First-principles data

Task: estimate the r²SCAN+rVV10 result for KRbCs₃I₅ (P4mm, no. 99).
Answer: formation energy -1.7 eV/atom

Q: What does r²SCAN give for SrPo₆Te₂ (P4/nmm, no. 129)?
A: The formation energy is -0.4 eV/atom.

Q: What does r²SCAN+rVV10 give for ZnHfB₂O₆ (R3̄, no. 148)?
A: The formation energy is -2.8 eV/atom.

Task: estimate the r²SCAN result for Na₂Sr₂Ti₄VSi₂O₂₀P (C2, no. 5).
Answer: formation energy -3.1 eV/atom

Q: What does r²SCAN give for Nb₁₆Ac₂Ba₅O₄₀ (P2/m, no. 10)?
A: The formation energy is -3.0 eV/atom.

Q: What does optB88-vdW give for Sn₂NaCsP₂ (P3̄m1, no. 164)?
A: The formation energy is -0.4 eV/atom.

Q: What does r²SCAN+rVV10 give for GaTeCl (Cmc2₁, no. 36)?
A: The formation energy is -0.9 eV/atom.

Task: estimate the r²SCAN result for Hf₄H₃ (R3̄m, no. 166).
Answer: formation energy -0.3 eV/atom

Q: What does r²SCAN give for vacancy-ordered double perovskite cesium hexabromopalladate(IV)?
A: The formation energy is -1.2 eV/atom.

Q: What does r²SCAN+rVV10 give for La2PdSb2 (P-6m2)?
A: The formation energy is -1.3 eV/atom.

Task: estimate the r²SCAN result for CoBaNaH₆ (P4/nmm, no. 129).
Answer: formation energy -0.4 eV/atom

Q: What does r²SCAN+rVV10 give for Sr2MgO2Cl2 (I4/mmm)?
A: The formation energy is -3.0 eV/atom.

Q: What does r²SCAN give for AlAg₂Mg₂ (I4mm, no. 107)?
A: The formation energy is -0.1 eV/atom.

Q: What does r²SCAN give for Ta₂TiGe₂ (P4/mbm, no. 127)?
A: The formation energy is -0.5 eV/atom.

Q: What does r²SCAN give for LaRuN (P42/mmc)?
A: The formation energy is -0.8 eV/atom.

Q: What does r²SCAN give for KInF3 (P-1)?
A: The formation energy is -2.7 eV/atom.

Q: What does r²SCAN give for Co₂TiThGe₄ (Immm, no. 71)?
A: The formation energy is -0.5 eV/atom.

Task: estimate the r²SCAN result for LiZnP (lithium zinc phosphide) (P4̄m2, no. 115).
Answer: formation energy -0.6 eV/atom

Q: What does r²SCAN+rVV10 give for K₃PO₂S₂ (Pnma, no. 62)?
A: The formation energy is -1.8 eV/atom.

Task: estimate the optB86b-vdW result for SnSrP (P4/nmm, no. 129).
Answer: formation energy -0.8 eV/atom

Q: What does r²SCAN give for Li₂RbAsS₄ (I4̄2m, no. 121)?
A: The formation energy is -1.0 eV/atom.

Q: What does r²SCAN+rVV10 give for Al2TeS2 (Imm2)?
A: The formation energy is -0.9 eV/atom.

Task: estimate the r²SCAN result for K₃V₅O₁₄ (potassium pentavanadate) (P31m, no. 157).
Answer: formation energy -2.5 eV/atom

Q: What does r²SCAN give for ullmannite-type NiSbSe?
A: The formation energy is -0.3 eV/atom.